r²SCAN run on C8H4Cr2S8P2 (space group Cmce) (remark: doubtful) finished: m_e* = 3.74 m_0
PBEsol run on Rb2CdGeSe4 (space group I-4), +3% [100]/[001] shear strain finished: m_e* = 0.27 m_0